{"compound": "CdAs₂", "space_group": "No. 98", "system": "-0.8% uniaxial deformation along [001]", "method": "HSE06", "remark": "without LO-TO splitting", "highest-frequency Γ mode without LO–TO splitting [cm^-1]": 265}
{"compound": "SnInAu", "space_group": "No. 31", "method": "HSE06", "E_form [eV atom⁻¹]": -0.12}
{"compound": "CdMgO₂", "space_group": "No. 59", "method": "LDA", "calculated E_gap [eV]": 1.23}
{"compound": "KC₂N₂Br", "space_group": "No. 12", "method": "AM05", "volume per atom [Å^3/atom]": 25.8}